Computed values

At the DFT (PBEsol) level, tetragonal YFe2SiGe (space group I4mm) (remark: doubtful) shows a net magnetization of 0.03 Bohr magnetons per atom.

According to HSEsol, L12 Pt3Ni (space group Pm-3m) has a net magnetization of 0.60 Bohr magnetons per atom.